At the B3LYP-D4/C-PCM level, the aqueous cleavage of the Si-C bond of Si(OH)2F-CH3 (a cluster model of a low-k organosilicate) by F⁻ with NH4⁺ (3 further explicit waters, etchant at 1 mol/L, its parts already together, associative path) (remark: this method missed its lab check) shows a Gibbs energy rise at 25 °C (between the two points that set ωB97M-V's barrier) of 190.8 kJ/mol.
At the B3LYP-D4/C-PCM level, the aqueous cleavage of the Si-N bond of Si(OPO(OH)2)(OH)2-NHSiH3 (a cluster model of nitride in phosphoric acid) by HO2⁻ (keeping its O-O bond) (with 3 extra explicit water molecules and 1 M etchant, via an associative route) (remark: this method missed its lab check; ωB97M-V's Si-N barriers are far below those from measured etch rates) shows a Gibbs energy rise at 25 °C (between the two points that set ωB97M-V's barrier) of 66.1 kJ/mol.
According to B3LYP-D4/C-PCM, the cleavage of the Si–Br bond in Si(SiH3)3–Br (a cluster model of halogen-etched silicon) by HF in aqueous solution (with 6 extra explicit water molecules and 1 M etchant, via an associative route) (remark: this method missed its lab check; rough, as its top isn't a saddle) has a Gibbs energy rise at 25 °C (between the two points that set ωB97M-V's barrier) of 44.2 kJ/mol.
According to B3LYP-D4/C-PCM, H3PO4-mediated In–N bond scission in the InN model cluster In(OH)2(H2O)-NHIn(OH)2(H2O) in water (plus 3 explicit H2O, etchant conc. 1 M, route beginning with attachment of the incoming group to the metal) (remark: this method missed its lab check; the metal has fewer neighbors than in many solids, so may react far more easily than its film; the metal may hold too few waters; ωB97M-V's barriers on metals are below measured ones; forms with a further bridge, which can be much lower, were left out) has a Gibbs energy rise at 25 °C (between the two points that set ωB97M-V's barrier) of 74.8 kJ/mol.
At the B3LYP-D4/C-PCM level, aqueous germanium–germanium bond oxidation in the Ge(OH)F2–GeH3 cluster model of Ge with HO2⁻ as the oxidant (3 more waters included explicitly, 1 mol dm⁻³ etchant, oxidation proceeds stepwise) (remark: this method missed its lab check; B3LYP-D4 and ωB97M-V disagree, so the saddle may be misplaced; ωB97M-V's barriers for Ge and SiGe are far above those from measured etch rates) shows a Gibbs energy rise at 25 °C (between the two points that set ωB97M-V's barrier) of 44.3 kJ/mol.
According to B3LYP-D4/C-PCM, the reaction of water with Si(SiH3)3-F (a cluster model for silicon previously etched with a halogen) that breaks the Si-F bond in aqueous solution (etchant at 1 mol/L, no additional explicit waters, direct adduct-free path) (remark: this method missed its lab check) has a Gibbs energy rise at 25 °C (between the two points that set ωB97M-V's barrier) of 131.4 kJ/mol.
According to B3LYP-D4/C-PCM, the aqueous cleavage of the Hf-O bond of Hf(OH)3-OHf(OH)3 (a cluster model of HfO2) by OH⁻ (6 further explicit waters, etchant at 1 mol/L, hydrolysis) (remark: this method missed its lab check; the metal has fewer neighbors than in many solids, so may react far more easily than its film; the metal may hold too few waters; ωB97M-V's barriers on metals are below measured ones; forms with a further bridge, which can be much lower, were left out) has a Gibbs energy rise at 25 °C (between the two points that set ωB97M-V's barrier) of 52.7 kJ/mol.
At the B3LYP-D4/C-PCM level, the aqueous-phase reaction of H2O2 with the zirconium silicate model cluster Zr(OH)3–OSi(OH)3 that breaks the Zr–O bond but preserves the O–O bond (plus 3 explicit H2O, etchant conc. 1 M, route beginning with attachment of the incoming group to the metal) (remark: this method missed its lab check; the metal has fewer neighbors than in many solids, so may react far more easily than its film; the metal may hold too few waters; ωB97M-V's barriers on metals are below measured ones; forms with a further bridge, which can be much lower, were left out) shows a Gibbs energy rise at 25 °C (between the two points that set ωB97M-V's barrier) of 40.8 kJ/mol.
At the B3LYP-D4/C-PCM level, the cleavage of the Ge–O bond by aqueous HF2⁻ in the GeH(SiH3)2-OH cluster model of SiGe (with 3 extra explicit water molecules and 1 M etchant, via an associative route) (remark: this method missed its lab check) shows a Gibbs energy rise at 25 °C (between the two points that set ωB97M-V's barrier) of 47.0 kJ/mol.
According to B3LYP-D4/C-PCM, the aqueous cleavage of the Si-O bond of Si(OH)2F-OH by F⁻ with NH4⁺ (3 further explicit waters, etchant at 1 mol/L, its parts already together, associative path) (remark: this method missed its lab check) has a Gibbs energy rise at 25 °C (between the two points that set ωB97M-V's barrier) of 45.6 kJ/mol.
At the B3LYP-D4/C-PCM level, the aqueous oxidation of the Si-Si bond of SiH(OSiH3)2-SiH3 (a cluster model of silicon's native oxide) by H2SO5 (3 extra waters included explicitly, relative to the preassociated etchant at 1 M, single-step oxidation path) (remark: this method missed its lab check) shows a Gibbs energy rise at 25 °C (between the two points that set ωB97M-V's barrier) of 96.1 kJ/mol.
At the B3LYP-D4/C-PCM level, the HF-mediated cleavage, with H3PO4, of the Si–O bond in the SiO_xN_y cluster Si(NH2)2(OH)–OSiH3 in aqueous solution (with 3 extra water molecules treated explicitly, 1 mol L⁻¹ preassembled etchant, via an associative pathway) (remark: this method missed its lab check; probably overstates the barrier, as another protonated group would leave first) shows a Gibbs energy rise at 25 °C (between the two points that set ωB97M-V's barrier) of 63.1 kJ/mol.
At the B3LYP-D4/C-PCM level, the reaction of H3O⁺(aq) with the low-k SiOCH model cluster Si(CH3)2(OH)-OH that hydrolyzes the Si–O bond (with 3 extra explicit water molecules and 1 M etchant, via an associative route) (remark: this method missed its lab check; probably too high, as the hydronium must stay beside the bond) shows a Gibbs energy rise at 25 °C (between the two points that set ωB97M-V's barrier) of 85.9 kJ/mol.
According to B3LYP-D4/C-PCM, aqueous-phase OH⁻ attack cleaving the B–O linkage of a B(OH)2-OSi(OH)3 cluster representing borosilicate glass (associative path, 1 extra explicit water, 1 M etchant) (remark: this method missed its lab check; with so few waters the barrier may be far off) has a Gibbs energy rise at 25 °C (between the two points that set ωB97M-V's barrier) of 47.1 kJ/mol.
According to B3LYP-D4/C-PCM, the aqueous etch step in which HF2⁻ breaks the Si-N bond of SiF2-NH in silicon nitride modeled as the ring cluster SiF2NH(SiH2NH) (with 3 extra explicit water molecules and 1 M etchant, via an associative route) (remark: this method missed its lab check; rough, as its top isn't a saddle; ωB97M-V's Si-N barriers are far below those from measured etch rates) has a Gibbs energy rise at 25 °C (between the two points that set ωB97M-V's barrier) of 26.9 kJ/mol.
According to B3LYP-D4/C-PCM, Ga–N bond breaking in Ga(NH2)2(NH3)-NHGa(NH2)2(NH3) (GaN model cluster) by H2O2(aq) with its O–O bond retained (plus 3 explicit H2O, etchant conc. 1 M, route beginning with attachment of the incoming group to the metal) (remark: this method missed its lab check; the metal has fewer neighbors than in many solids, so may react far more easily than its film; the metal may hold too few waters; ωB97M-V's barriers on metals are below measured ones; forms with a further bridge, which can be much lower, were left out) has a Gibbs energy rise at 25 °C (between the two points that set ωB97M-V's barrier) of 35.1 kJ/mol.
According to B3LYP-D4/C-PCM, Si-C bond oxidation of SiF3-CH2SiH3 (cluster model for SiC or SiCO) by aqueous HO2⁻ (3 more waters included explicitly, 1 mol dm⁻³ etchant, oxidation proceeds stepwise) (remark: this method missed its lab check) has a Gibbs energy rise at 25 °C (between the two points that set ωB97M-V's barrier) of 116.1 kJ/mol.
At the B3LYP-D4/C-PCM level, the aqueous cleavage of the Si-As bond of SiH2(OH)-AsH2 (a cluster model of arsenic-doped silicon) by water (helped by H3PO4) (3 further explicit waters, etchant at 1 mol/L, direct path with no adduct) (remark: this method missed its lab check) shows a Gibbs energy rise at 25 °C (between the two points that set ωB97M-V's barrier) of 61.2 kJ/mol.
At the B3LYP-D4/C-PCM level, Si-H bond oxidation by H2O2 together with HCl in water, with the Si(SiH3)F2-H cluster representing silicon (1 mol dm⁻³ preassociated etchant, 3 further water molecules treated explicitly, oxidation in more than one elementary step) (remark: this method missed its lab check) shows a Gibbs energy rise at 25 °C (between the two points that set ωB97M-V's barrier) of 82.1 kJ/mol.
At the B3LYP-D4/C-PCM level, Si–Ge bond cleavage in Si(GeH3)(OH)2-GeH3 (a cluster model of SiGe) by F⁻ in aqueous solution (associative path, 1 extra explicit water, 1 M etchant) (remark: this method missed its lab check; with so few waters the barrier may be far off; ωB97M-V's barriers for Ge and SiGe are far above those from measured etch rates) shows a Gibbs energy rise at 25 °C (between the two points that set ωB97M-V's barrier) of 34.3 kJ/mol.
According to B3LYP-D4/C-PCM, the scission of the Si–O bond of Si(CH2NH2)(OH)2-OSiH3, a cluster model of a low-κ film or a silane monolayer, by HF together with H3O⁺ in water (with 3 extra water molecules treated explicitly, 1 mol L⁻¹ preassembled etchant, via an associative pathway) (remark: this method missed its lab check) has a Gibbs energy rise at 25 °C (between the two points that set ωB97M-V's barrier) of 36.0 kJ/mol.
At the B3LYP-D4/C-PCM level, the Si–Si oxidation reaction between the ClO⁻ anion and the Si(SiH3)2F–SiH3 molecular cluster model of silicon in water (3 more waters included explicitly, 1 mol dm⁻³ etchant, oxidation proceeds stepwise) (remark: this method missed its lab check; rough, as its top isn't a saddle; only the oxidant's O transfer was searched, and its Cl transfer may be much faster) shows a Gibbs energy rise at 25 °C (between the two points that set ωB97M-V's barrier) of 41.6 kJ/mol.
According to B3LYP-D4/C-PCM, the aqueous cleavage of the Si-O bond of Si(OSiH3)2(O⁻)-OSiH3 (a cluster model of SiO2 in an alkali) by H3PO4 (with 3 extra explicit water molecules and 1 M etchant, via an associative route) (remark: this method missed its lab check) has a Gibbs energy rise at 25 °C (between the two points that set ωB97M-V's barrier) of 61.3 kJ/mol.
At the B3LYP-D4/C-PCM level, the aqueous cleavage of the In-P bond of In(OH)2(H2O)-PH2 (a cluster model of InP) by acid hydrolysis with H3O⁺ (1 further explicit water, etchant at 1 mol/L, hydrolysis) (remark: this method missed its lab check; the metal has fewer neighbors than in many solids, so may react far more easily than its film; the metal may hold too few waters; with so few waters the barrier may be far off; ωB97M-V's barriers on metals are below measured ones) shows a Gibbs energy rise at 25 °C (between the two points that set ωB97M-V's barrier) of 95.1 kJ/mol.
According to B3LYP-D4/C-PCM, the aqueous cleavage of the W-O bond of WO2(OH)-OWO2OH (a cluster model of WO3) by acid hydrolysis with H3O⁺ (1 further explicit water, etchant at 1 mol/L, hydrolysis) (remark: this method missed its lab check; rough, as its top isn't a saddle; the metal has fewer neighbors than in many solids, so may react far more easily than its film; the metal may hold too few waters; with so few waters the barrier may be far off; ωB97M-V's barriers on metals are below measured ones; forms with a further bridge, which can be much lower, were left out) has a Gibbs energy rise at 25 °C (between the two points that set ωB97M-V's barrier) of 34.1 kJ/mol.
At the B3LYP-D4/C-PCM level, the aqueous cleavage of the Ge-Si bond of GeH2(OH)-SiH3 (a cluster model of SiGe) by water (helped by H3PO4) (3 further explicit waters, etchant at 1 mol/L, direct path with no adduct) (remark: this method missed its lab check; ωB97M-V's barriers for Ge and SiGe are far above those from measured etch rates) shows a Gibbs energy rise at 25 °C (between the two points that set ωB97M-V's barrier) of 178.0 kJ/mol.
According to B3LYP-D4/C-PCM, the O–O-preserving pathway for Ge–N cleavage by H2O2(aq) in a GeF3-NH2 cluster representing the oxidized surface of germanium nitride (with 3 extra explicit water molecules and 1 M etchant, via an associative route) (remark: this method missed its lab check) has a Gibbs energy rise at 25 °C (between the two points that set ωB97M-V's barrier) of 83.5 kJ/mol.
At the B3LYP-D4/C-PCM level, aqueous-phase H2F3⁻ attack cleaving the B–O linkage of a BF2-OSi(OH)3 cluster representing borosilicate glass (with 3 extra explicit water molecules and 1 M etchant, via an associative route) (remark: this method missed its lab check) shows a Gibbs energy rise at 25 °C (between the two points that set ωB97M-V's barrier) of 81.2 kJ/mol.
According to B3LYP-D4/C-PCM, Si–N bond cleavage in the silicon nitride cluster model Si(NH2)F2-NHSiH3 by F⁻ with NH4⁺ in aqueous solution (with 3 extra water molecules treated explicitly, 1 mol L⁻¹ preassembled etchant, via an associative pathway) (remark: this method missed its lab check; probably overstates the barrier, as another protonated group would leave first; ωB97M-V's Si-N barriers are far below those from measured etch rates) has a Gibbs energy rise at 25 °C (between the two points that set ωB97M-V's barrier) of 29.4 kJ/mol.
According to B3LYP-D4/C-PCM, SiH(SiH3)2-H + HF (Si-H cleavage in water, Si cluster model) (with 2 extra explicit water molecules and 1 M etchant, via an associative route) (remark: this method missed its lab check) has a Gibbs energy rise at 25 °C (between the two points that set ωB97M-V's barrier) of 139.3 kJ/mol.
According to B3LYP-D4/C-PCM, Ge–Ge bond scission in the Ge model cluster Ge(GeH3)(OH)2–GeH3 by F⁻(aq) (with 4 extra explicit water molecules and 1 M etchant, via an associative route) (remark: this method missed its lab check; ωB97M-V's barriers for Ge and SiGe are far above those from measured etch rates) has a Gibbs energy rise at 25 °C (between the two points that set ωB97M-V's barrier) of 114.7 kJ/mol.
According to B3LYP-D4/C-PCM, the cleavage of the In–P bond by aqueous OH⁻ in the In(OH)2(H2O)-PH2 cluster model of InP (6 additional explicit water molecules, 1 M etchant, hydrolysis) (remark: this method missed its lab check; the metal has fewer neighbors than in many solids, so may react far more easily than its film; the metal may hold too few waters; ωB97M-V's barriers on metals are below measured ones) has a Gibbs energy rise at 25 °C (between the two points that set ωB97M-V's barrier) of 122.7 kJ/mol.